Computed values

| compound | space group | functional | result |
|---|---|---|---|
| POF | Pna21 | r2SCAN+rVV10 shifted to the HSE06 gap | real part of the refractive index for E ∥ a at 589 nm 1.66; index of refraction along b at a wavelength of 589 nm 1.59; refractive index at 589 nm for light polarized along c 1.72 |
| La3 Ni8 Sr1 | R3m, rhombohedral | r²SCAN | Sr 4d partial density of states at the Fermi level per eV per Sr atom 0.25; La 5d partial density of states at the Fermi level per eV per La atom 0.38; La 4f partial density of states at the Fermi level per eV per La atom 0.049; Ni 3d partial density of states at the Fermi level per eV per Ni atom 0.48 |
| C10H18O6 | P2_1/c, monoclinic | r2SCAN+rVV10 | enthalpy of formation -0.5 eV atom⁻¹ |
| O7 Sr2 U2 | Imma, orthorhombic | HSE06 | theoretical electronic band gap 3.5 eV |